Computed values

cubic ScRhCuZn (F-43m) was studied in DFT-r2SCAN, where its calculated energy band gap equals 0.0 eV. Within MACE-MPA-0 (machine-learned potential), cubic Sr2ScAuO6 (Fm-3m) is found to have a volume per atom of 13 Å3/atom. Within MACE-MPA-0 (machine-learned potential), rhombohedral InGa2BSb4 (R3m) is found to have a polycrystalline shear modulus in the Voigt-Reuss-Hill approximation of 20.57 GPa, a Hill-averaged Young's modulus of 54.18 GPa, an elastic stiffness coefficient c11 of 76.13 GPa, an elastic stiffness coefficient c12 of 33.07 GPa, an elastic stiffness coefficient c13 of 31.73 GPa and an elastic stiffness coefficient c33 of 102.7 GPa. Within DFT-r2SCAN, trigonal Sc3Pt2 (P-3m1) is found to have a DOS near EF (about ±0.2 eV) of 0.491 states/eV per atom, a direction-averaged ωp of 3.889 eV, a Drude plasma frequency for light polarized in the basal plane of 3.796 eV, a c-axis unscreened plasma energy of 4.069 eV, a direction-averaged ρλ of 16.58 10⁻¹⁶ Ω m² and a basal-plane resistivity scaling figure of merit (ρ0λ) of 17.10 10⁻¹⁶ Ω m². Fe3AlNi2 (P3m1) was studied in DFT-PBEsol (remark: doubtful), where its transverse elastic wave velocity in the polycrystal equals 3.775 km/s and its Debye temperature from elastic constants equals 566.1 K. CrFeB8 (P2/m) was studied in DFT-PBEsol, where its ΔHf equals -0.3 eV per atom. Within DFT-PBEsol, SrAl4S7 (C2/c) (+2% uniaxial strain along [010]) is found to have a calculated smallest valence-to-conduction band gap at the same k-point of 2.649 eV. tetragonal In3BSb4 (I-42m) was studied in SCAN, where its calculated energy band gap equals 0.0 eV. Within DFT-PBEsol, orthorhombic Cd5MgS4Te2 (Pmm2) is found to have a bulk modulus K of 52 GPa. Within DFT-PBEsol, monoclinic Zr2VTiSi4 (Pm) is found to have a bulk resistivity at room temperature of 50 μΩ·cm. rhombohedral ZrTe2 (R-3m) (ε_[11-20] = -2.4%, uniaxial) was studied in HSE06+D3(BJ), where its calculated energy band gap equals 0.0 eV. Within DFT-PBEsol, hexagonal WSiC2 (P6_3mc) is found to have a DOS near EF (about ±0.2 eV) of 0.364 states/eV per atom, a polycrystalline shear modulus in the Voigt-Reuss-Hill approximation of 114.9 GPa, a Hill-averaged Young's modulus of 296.5 GPa, an elastic stiffness coefficient c11 of 412.3 GPa, an elastic stiffness coefficient c12 of 153.9 GPa and an elastic stiffness coefficient c13 of 125.0 GPa. Within r2SCAN+D3(BJ), cubic NO2 (Im-3) (pressure: 2 GPa) is found to have a calculated smallest valence-to-conduction band gap at the same k-point of 3.083 eV. Within DFT (LDA), tetragonal Ni2AuIn (P4/mmm) is found to have a volume per atom of 14 Å3/atom. L21 TiNi2Ga was studied in TPSS, where its DOS near EF (about ±0.2 eV) equals 0.830 states/eV per atom and its Fermi velocity averaged over the Fermi surface equals 2.773 10⁵ m/s. hexagonal Nb4AlSiN2 (P-6m2) was studied in DFT-r2SCAN, where its bulk resistivity at room temperature equals 86 μΩ·cm. tetragonal K2Mg2AsP (P4mm) (superlattice with 1/1 periodicity) was studied in PET-OMAD-S (machine-learned potential), where its volume per atom equals 25 Å3/atom. Within DFT-r2SCAN, tetragonal Nb2Pd (P4/nmm) is found to have a calculated density of 9.512 g cm⁻³, an average nearest-neighbor distance of 2.751 Å, a unit cell dimension a of 3.303 Å, a unit cell dimension c of 9.351 Å and a ⟨d⟩ from the Nb site to its 8 NNs of 2.829 Å. orthorhombic HfGa2 (Cmcm) was studied in DFT-PBEsol, where its lowest Γ-point phonon frequency excluding acoustic modes (imaginary reported as negative) equals 73.65 cm⁻¹. triclinic Ag4TeS7 (P1) was studied in DFT-PBEsol (remark: doubtful: the cell and its end members may not have kept one structure), where its mixing energy relative to AgS2 and AgTe2 in the Cc structure equals -14.33 meV atom⁻¹. Within DFT-PBEsol, CdSc2O4 (P-42m) (remark: without LO-TO splitting) is found to have a highest phonon wavenumber at q = 0 (without LO–TO splitting) of 649 cm⁻¹. Within DFT-HSE06, trigonal RbCu3SSe (P3m1) (remark: without LO-TO splitting) is found to have a highest phonon wavenumber at q = 0 (without LO–TO splitting) of 398 cm⁻¹. Within DFT-r2SCAN, tetragonal MnRu3Sn8 (P422) is found to have a DOS near EF (about ±0.4 eV) of 0.494 states/eV per atom, a spin polarization ratio near the Fermi energy of -22.81 %, a max. Γ phonon freq. (computed cell) of 260.8 cm⁻¹ and a maximum local spin moment of 3.975 μB. Within DFT-HSE06, orthorhombic LiGaSTe (I2_12_12_1) is found to have a calculated energy band gap of 3.0 eV.